Computed values

Compound & Space group & System & Theory & Surface energy γ [J/m2] \\
\hline
TiZr2HgS6 & P-3m1 & (0001) surface, differently terminated & DFT-r2SCAN & 0.04 \\
SrPd5 & P6/mmm & (10-11) surface & DFT-r2SCAN & 1.44 \\
lead(IV) oxide & P-3m1 & (0001) surface & r2SCAN+rVV10 & 0.19 \\
Ti6N2H & P-31m & (0001) surface & DFT-r2SCAN & 2.39 \\